Calculated properties

Q: What does r²SCAN give for Ga substituting for Pt in a sheet of PtSe2 (1 in 12)?
A: The substitution energy is 0.55 eV.

Q: What does WC give for Br substituting for B in alpha-MoB2 (space group P6/mmm) (1 in 16)?
A: The substitution energy is 6.13 eV.

Task: estimate the r²SCAN result for Ca substituting for Ti in Ti2Ag (space group I4/mmm) (1 in 18).
Answer: substitution energy 1.64 eV

Q: What does PET-OMat-S (machine-learned potential) give for a Pb dopant on a Bi site in BiPd6Zr (space group P4/mmm, #123) (1 in 4)?
A: The substitution energy is -0.30 eV.

Task: estimate the LDA result for a Co dopant on a Bi site in Bi2SrO6 (space group P-31m, #162) (1 in 6) (remark: doubtful: it includes the strain energy of another functional's geometry).
Answer: substitution energy 1.38 eV

Task: estimate the HSE06 result for a vanadium dopant on a Nb site in ordered Ta0.75Nb0.25Mo (space group P4/mmm, #123) (1 in 4).
Answer: substitution energy 0.31 eV

Q: What does LDA give for an Ag dopant on a Mg site in MgCa5 (space group P-6m2, #187) (1 in 4) (remark: doubtful: it includes the strain energy of another functional's geometry)?
A: The substitution energy is -0.72 eV.

Task: estimate the r²SCAN result for a Co dopant on a Ni site (4-fold site) in Ga4Ni3RhY2 (space group C222, #21) (1 in 9).
Answer: substitution energy 0.60 eV

Task: estimate the r²SCAN result for Br substituting for B in AlB2-type TaB2 (space group P6/mmm) (1 in 16).
Answer: substitution energy 8.80 eV

Task: estimate the HSE06 result for N substituting for O (site 2 of 5) in Y3WO7 (space group C2221) (1 in 28) (remark: doubtful: it includes the strain energy of another functional's geometry).
Answer: substitution energy 1.63 eV

Q: What does r2SCAN-L give for a Si dopant on a Ga site in GaZn4Au (space group P4/mmm, #123) (1 in 4) (remark: doubtful: it includes the strain energy of another functional's geometry)?
A: The substitution energy is 0.67 eV.

Q: What does GGA-PBEsol give for an I dopant on a Te site (site 2 of 3) in Sc3SiTe2 (space group C2/m, #12) (1 in 12)?
A: The substitution energy is 0.51 eV.

Q: What does rVV10 give for a Bi dopant on a S site in V2CS2 (space group R-3m, #166) (1 in 14)?
A: The substitution energy is 1.14 eV.

Q: What does GGA-PBEsol give for Fe substituting for Mo in wolframite-type MgMoO4 (space group P2/c) (1 in 4)?
A: The substitution energy is 5.80 eV.

Task: estimate the LDA result for a B dopant on a Si site (next to 1 Ge, 2 Si and 1 Sn) in ordered Si0.5Ge0.375Sn0.125 (space group Cmm2, #35) (1 in 16) (remark: doubtful: it includes the strain energy of another functional's geometry).
Answer: substitution energy 0.66 eV

Q: What does MACE-MPA-0 (machine-learned potential) give for P substituting for O in BaLu2O4 (space group I41/amd) (1 in 16)?
A: The substitution energy is 6.12 eV.